First-principles data

LaLuO3 [P63/mmc, no. 194] by SevenNet-0+D3(BJ) (machine-learned potential) -> incompressibility 140 GPa
TiSiC2 [R3m] by DFT (r2SCAN) -> incompressibility 190 GPa
YRu2RhB2 [Cmmm, no. 65] by PET-OMat-S (machine-learned potential) -> incompressibility 211 GPa
Zr2Hf3Ir [R-3m, no. 166] by MACE-MPA-0 (machine-learned potential) -> incompressibility 127 GPa
MgCu2GeSe4 [I-42m, no. 121] by PET-OMat-S (machine-learned potential) -> incompressibility 56 GPa
LiYRhSb [F-43m, no. 216] by PET-MAD-S 1.6 (machine-learned potential) -> incompressibility 96 GPa
Li2CdPbO4 [I-42m] by DFT (PBEsol) -> incompressibility 57 GPa
Mg3Hf2Ru [P4/mmm, no. 123] by PET-OMat-S (machine-learned potential) -> incompressibility 63 GPa
RbKS5 [Cm, no. 8] by DFT (r2SCAN) -> incompressibility 8 GPa
Pb3PtS7Te [R3m] by rev-vdW-DF2 -> incompressibility 27 GPa
TiPtGe [P63/mmc, no. 194] by DFT (PBEsol) -> incompressibility 183 GPa
Ta2CrRu [Fm-3m] by DFT (PBEsol) -> incompressibility 264 GPa
In4Ga2P3As3 [Pmm2, no. 25] by PET-MAD-S 1.6 (machine-learned potential) -> incompressibility 63 GPa
In3PAsN [Imm2, no. 44] by DFT (PBEsol) -> incompressibility 77 GPa
Mg2ZnCd2O5 [Imm2, no. 44] by MACE-MPA-0 (machine-learned potential) -> incompressibility 98 GPa
SrPtZnAl2 [I4mm, no. 107] by DFT (PBEsol) -> incompressibility 76 GPa